According to r2SCAN, a (1 0 0)-oriented PdYAs surface [Pnma, orthorhombic] (13.9 Å film) has an E<sub>vac</sub> − E<sub>F</sub> of 2.52 eV.
At the HSE06 level, the (11-20) surface of Zr3NbC2N2 [P-6m2] (4.8 Å film) shows an E<sub>vac</sub> − E<sub>F</sub> of 3.39 eV.